Computed values

| compound | symmetry | case | method | remark | result | experiment |
|---|---|---|---|---|---|---|
| SrCr2O4 | Pnma | - | DFT (r2SCAN) | - | magnetic moment 0.0 Bohr magnetons per atom | - |
| orthorhombic Al7GeSc3Zn | Cmcm | (010) slab | DFT (r2SCAN) | - | γ_surf 1.0 J/m^2 | - |
| rutile niobium dioxide | - | - | DFT (r2SCAN) | - | D_calc 5.87 g/cm^3; E_hull (compound itself excluded from the hull) 51 meV atom⁻¹; atomization energy per atom 6.78 eV atom⁻¹; D(E_F) 0.48 per eV per atom | density = 5.9 g/cm³ (rutile type); NbO2 (tetragonal, I41/a): cohesive energy = 6.9272 eV per atom (0 K) |
| rhombohedral barium nitride | R-3c | - | r2SCAN+rVV10 | - | theoretical electronic band gap 0.4 eV | - |
| cubic CuKZn12 | Fm-3c | spin-orbit: if heavy | phonons alone in r2SCAN, at 300 K | - | phonon-limited electrical resistivity at room temperature (r2SCAN, including any spin-orbit correction) 28.09 μΩ cm; electronic mean free path ℓ at room temperature from r²SCAN, with any spin–orbit coupling correction included 8.3 nm | - |
| rhombohedral Bi7Cu2LiSb2 | R3m | - | r2SCAN+rVV10 | - | D_calc 8.77 g/cm^3; E_hull (compound itself excluded from the hull) 83 meV atom⁻¹; atomization energy per atom 2.78 eV atom⁻¹; D(E_F) 0.183 per eV per atom | - |
| rock-salt indium phosphide | Fm-3m | (311) slab | DFT (r2SCAN) | perhaps lowered by a distortion | γ_surf 0.5 J/m^2 | InP (F-43m): surface energy = 0.86 J/m² ((110) face, fracture surface energy) |
| K3Na2LiAsP17 | P1 | - | DFT (r2SCAN) | - | V/N 26 Å3/atom | - |
| hexagonal Ge9N10O3 | P6_3/m | - | DFT (r2SCAN) | - | magnetic moment 0.0 Bohr magnetons per atom | - |
| tetragonal BCuO2 | I-42d | temperature: 300 | r2SCAN+U | - | r2SCAN+U Boltzmann-transport lattice thermal conductivity κ_l along the highest-κ direction at room temperature 10.04 W/(m K); orientation-averaged κ_ph at room temperature with all elements monoisotopic (Boltzmann transport, r2SCAN with a Hubbard U correction) 9.63 W/(m K); relative weight of four-phonon processes in the scattering of heat-conducting phonons at room temperature (r2SCAN+U Boltzmann transport) 24.0 %; thermal-conductivity-weighted median phonon mean free path Λ_50 at room temperature (Boltzmann transport, r2SCAN with Hubbard U) 56.8 nm; lattice thermal conductivity along the a axis at room temperature from the Boltzmann transport equation with r2SCAN+U 9.27 W/(m K); lattice thermal conductivity along the b axis at room temperature (BTE, r2SCAN+U) 9.27 W/(m K) | - |
| CeTa3S6 | R32 | temperature: 300 | DFT (r2SCAN) | without scattering by spins | lattice thermal conductivity along the most conductive direction at room temperature (BTE, r2SCAN) 20.51 W/(m K); isotopically pure average lattice thermal conductivity at room temperature (r2SCAN, BTE) 16.14 W/(m K); lattice thermal conductivity κ_a at room temperature from r2SCAN BTE calculations 20.51 W/(m K); lattice thermal cond. κ_latt ∥ b (T = 300 K, r2SCAN, Boltzmann eq.) 20.51 W/(m K); lattice thermal conductivity along the c axis at room temperature (BTE, r2SCAN) 6.59 W/(m K) | - |
| NaTaO3 | R-3c | - | hybrid DFT (HSE06) | - | theoretical electronic band gap 4.2 eV | NaTaO3 (orthorhombic, Pnma): band gap = 4.1 eV (direct) |
| monoclinic Mn2P12W | C2/c | - | DFT (r2SCAN) | - | magnetic moment 0.0 Bohr magnetons per atom | - |
| tetragonal OSc3V | P4/mmm | - | DFT (r2SCAN) | - | maximum atomic magnetic moment μ_max 2.99 Bohr magnetons; saturation magnetisation μ_0M_s 0.00 T; magnitude of the spin polarisation P at the Fermi energy 0.00 %; ferromagnetic stabilization energy relative to the lowest competing magnetic order -189 meV per magnetic atom | - |
| trigonal Al4BeMgMn2Mo3O16 | P3m1 | - | hybrid DFT (HSE06) | - | theoretical smallest direct band-gap energy E_g,dir 1.94 eV; theoretical E_g (with SOC) 1.76 eV; D_calc 4.86 g/cm^3; E_hull (compound itself excluded from the hull) 56 meV atom⁻¹ | - |
| monoclinic GaSe2 | P2_1/c | - | r2SCAN+rVV10 | - | bulk elastic modulus 21 GPa | - |
| rhombohedral NaSbTe2 | R-3m | carriers: electrons | PBEsol, with HSE06's band energies | - | μ_e (best axis, full e–ph matrix elements) 560 cm2/V·s; electron mobility perpendicular to the c axis in a tetragonal, trigonal or hexagonal crystal 560 cm2/V·s; electron mobility μ_n parallel to c (tetragonal, trigonal or hexagonal symmetry) 110 cm2/V·s; μ_w (n-type) 51 cm2/V·s; electron transport lifetime τ_tr 42 fs; magnitude of the Seebeck coefficient at an electron concentration of 10¹⁸ cm⁻³ in that model 290 μV/K | - |
| Nb2Ni | P42/mnm | (100) surface | DFT (r2SCAN) | - | work function φ 4.4 eV | - |
| trigonal KN6Zr5 | P-3m1 | - | DFT (r2SCAN) | - | logarithmic average phonon frequency ω_log in r2SCAN 26.9 meV; λ_L (clean limit, r2SCAN) 62 nm; ξ_clean (r²SCAN) 35 nm; spread of SC gap Δ(k) over the FS, r2SCAN 41 %; electron–phonon coupling constant times mean square phonon energy in r2SCAN 1112 meV² | - |
| tetragonal xenon dihydride | I4/mmm | - | r2SCAN+rVV10 | - | ΔE_f 0.0 eV atom⁻¹ | - |
| Mg2Zn2RuMo5N10 | P63/mmc | - | DFT (r2SCAN) | - | theoretical electronic band gap 0.0 eV | - |
| orthorhombic As7Cs2Tl | P2_12_12_1 | (101) slab | r2SCAN+rVV10 | - | γ_surf 0.3 J/m^2 | - |
| triclinic Br4F10H4Si3Y4 | P-1 | - | DFT (r2SCAN) | - | V/N 18 Å3/atom | - |
| orthorhombic BiF6NO2 | Cmmm | - | hybrid DFT (HSE06) | - | theoretical electronic band gap 5.1 eV | - |